First-principles data

Task: estimate the HISS result for a Si vacancy near the interface of SiO2 on relaxed Si0.25Ge0.75(001) (8.0 Å into the Si0.25Ge0.75 from interface 1, at a site bonded to 3 Ge + 1 Si) (remark: one site in one model; shallow levels aren't counted; includes a wider rearrangement of the stack; the carrier is trapped on other atoms nearby).
Answer: preferred charge state in the p-type limit (Fermi level at the Si$_{0.25}$Ge$_{0.75}$ VBM) 1 e and charge state with the lowest formation energy for E$_F$ at the CBM of Si$_{0.25}$Ge$_{0.75}$ -3 e